Simulation summary

Q: What does PBEsol give for the (211) surface of V3Mn4Ga [Im-3m]?
A: The surface energy is 3.2 J/m2.

Task: estimate the r²SCAN result for a (01-15)-oriented AgGaS$_2$ surface [#166] (remark: perhaps lowered by a distortion).
Answer: surface energy 0.3 J/m2

Task: estimate the r²SCAN result for a (10-1)-oriented FeSi surface [#14].
Answer: surface energy 1.7 J/m2

Task: estimate the r²SCAN result for a (111)-oriented D8m W$_5$Si$_3$ surface.
Answer: surface energy 2.6 J/m2

Task: estimate the PBEsol result for a (110)-oriented Sc$_2$Nb$_3$Mn$_9$Al surface [#74].
Answer: surface energy 2.9 J/m2

Q: What does r²SCAN give for a (101)-oriented Ag$_2$TaSbO$_6$ surface [#44]?
A: The surface energy is 1.0 J/m2.

Task: estimate the r²SCAN result for a (001)-oriented Li$_2$Al$_3$AsS$_4$ surface [#119].
Answer: surface energy 0.6 J/m2

Task: estimate the r²SCAN result for a (110)-oriented NaRuO$_3$ surface [#62].
Answer: surface energy 1.2 J/m2

Q: What does r²SCAN give for a (10-10)-oriented GdCo surface [#194]?
A: The surface energy is 1.2 J/m2.

Task: estimate the r²SCAN+rVV10 result for a (41-50)-oriented K$_3$SbTe$_3$Se surface [#160].
Answer: surface energy 0.3 J/m2

Task: estimate the r²SCAN result for a (0001)-oriented CuAuGa$_2$Al$_2$ surface [#166].
Answer: surface energy 1.0 J/m2

Q: What does r²SCAN+rVV10 give for a (101)-oriented KNO surface [#44] (remark: perhaps lowered by a distortion)?
A: The surface energy is 0.2 J/m2.

Task: estimate the r²SCAN result for a (0001)-oriented Ca$_3$TbAlTi$_3$O$_{12}$ surface [#146] (remark: may be polar).
Answer: surface energy 1.2 J/m2

Q: What does r²SCAN+rVV10 give for the (001) surface of Ti3Mn2 [I4/mmm]?
A: The surface energy is 1.7 J/m2.

Task: estimate the PBEsol result for a (221)-oriented MnThN$_3$ surface [#221] (remark: perhaps lowered by a distortion).
Answer: surface energy 1.0 J/m2

Task: estimate the r²SCAN result for a (10-17)-oriented dolomite-type SrMg(CO$_3$)$_2$ surface.
Answer: surface energy 0.6 J/m2

Task: estimate the r²SCAN result for the (10-10) surface of Sc2Ni3Si [P63/mmc] (no spin).
Answer: surface energy 2.0 J/m2

Q: What does r²SCAN+rVV10 give for a (11-21)-oriented ordered In$_{0.5}$Ga$_{0.5}$Sb$_{0.5}$As$_{0.5}$ surface [#156]?
A: The surface energy is 0.5 J/m2.

Q: What does r²SCAN+rVV10 give for a (001)-oriented Na$_4$MgWO$_6$ surface [#43] (remark: may be polar)?
A: The surface energy is 1.3 J/m2.

Q: What does r²SCAN give for a (011)-oriented LiGaO$_2$ surface [#33]?
A: The surface energy is 1.5 J/m2.

Q: What does r²SCAN give for a (113)-oriented MnPd$_4$H surface [#38]?
A: The surface energy is 1.4 J/m2.

Q: What does r²SCAN give for the (001) surface of Ta12B2N5 [Cm]?
A: The surface energy is 2.8 J/m2.

Q: What does r²SCAN give for a (211)-oriented LiTa$_3$N$_4$ surface [#58]?
A: The surface energy is 2.3 J/m2.

Q: What does r²SCAN give for a (001)-oriented ZrIr$_4$Zn surface [#123]?
A: The surface energy is 2.0 J/m2.